## monoclinic InTaO3(1 1 0) surface [No. 12], 12.5 Å film
r2SCAN results
ionization potential: 5.87 eV

## tetragonal SrRh2SiAs [No. 107]
PBEsol results
density of states within about 0.2 eV of the Fermi level: 0.525 states/eV per atom
shear modulus (Hill average): 62.77 GPa
Young's modulus (Hill average): 155.1 GPa
elastic constant C11: 195.4 GPa
elastic constant C12: 70.80 GPa
elastic constant C13: 67.95 GPa

## rhombohedral K2HF(10-10) surface [No. 166], 6.7 Å film
mBEEF results
ionization potential: 3.14 eV

## Ta2AlC MAX phase [No. 194]
r2SCAN+rVV10 results
density of states within about 0.4 eV of the Fermi level: 0.293 states/eV per atom

## rhombohedral CaS2C2O6F6 [No. 148]
LDA results
remark: doubtful: it relaxed to a cell whose proportions differ from the given one's by over 8%
formation energy: -2.01 eV per atom

## cubic CaMgYZn [No. 216], Al dopant on a Zn site (AlZn), 1 in 8
HSE06 results
density of states within about 0.4 eV of the Fermi level: 0.543 states/eV per atom

## tetragonal Zr2RuOsFe2Sn2 [No. 111]
AM05 results
calculated band gap: 0.00 eV

## tetragonal Co2Pt(0 0 1) surface [No. 141], 11.0 Å film
N12 results
remark: doubtful: it includes the strain energy of another functional's geometry
surface energy: 2.17 J/m²

## KAgF5 [C2/m], (100) surface, 12.7 Å film
r2SCAN+D3(BJ) results
density of states within about 0.2 eV of the Fermi level: 0.068 states/eV per atom

## Zr3GeO [Cmcm], (110) surface, 10.1 Å film
r2SCAN results
density of states within about 0.2 eV of the Fermi level: 0.673 states/eV per atom

## monoclinic CuSnBiTe3(0 1 0) surface [No. 11], 4.2 Å film
sX-LDA results
remark: doubtful: this k-mesh is coarse for a metal
electron affinity: 4.05 eV

## monoclinic CoAlCl6 [No. 5]
r2SCAN+rVV10 results
calculated band gap: 1.89 eV

## tetragonal Hf4CN3(1 1 0) surface [No. 123], 4.5 Å film
HSE06 results
remark: doubtful: it includes the strain energy of another functional's geometry
surface energy: 1.76 J/m²

## tetragonal RhAu8 [No. 139]
HSE06 results
calculated band gap: 0.00 eV

## trigonal TlCdAsBr6 [No. 149], neutral O interstitial (O_{i}), 27-atom cell
DD-PBE0 results
calculated widest gap near the Fermi level: 3.037 eV
calculated gap between filled and empty levels: 3.037 eV

## monoclinic CaMg6Cu6 [No. 12], Zn dopant on a Cu site (ZnCu) (site 2 of 2), 1 in 12
r2SCAN results
lattice constant a: 10.59 Å
lattice constant b: 9.175 Å
lattice constant c: 5.185 Å
mean distance from the doped site to its 10 nearest neighbours: 2.725 Å
change in volume per atom: 0.840 %

## tetragonal Rb2N3I(1 0 0) surface [No. 127], 15.5 Å film
PBEsol results
surface energy: 0.16 J/m²

## Zr2TaS6, neutral missing Zr atom (VZr) in a sheet, 27-atom cell
rev-vdW-DF2 results
remark: doubtful
density of states within about 0.4 eV of the Fermi level: 0.385 states/eV per atom

## trigonal Hf2ZrS3Se3 [No. 157], nanosheet, 3 layers
r2SCAN results
remark: doubtful
electron affinity: 5.19 eV

## trigonal GeBi4STe6 [No. 164], Sb dopant on a Bi site (SbBi) (next to 6 Te), 1 in 12
vdW-DF3-opt1 results
calculated widest gap near the Fermi level: 0.413 eV
calculated gap between filled and empty levels: 0.413 eV

## tetragonal NbRhAu [No. 107]
MGGAC results
density of states within about 0.2 eV of the Fermi level: 0.595 states/eV per atom
mean Fermi velocity: 3.760 10⁵ m/s

## RbK2H2F [#139], neutral Rb on the K site, 30-atom supercell, elemental reference states
r2SCAN results
formation energy: 0.10 eV

## tetragonal Ba2SrCaO4 [No. 123]
LDA results
mean electron effective mass: 0.48 electron masses

## Ti4Ir3 [P63/m], (0001) surface, 11.0 Å film
PBEsol results
density of states within about 0.2 eV of the Fermi level: 1.004 states/eV per atom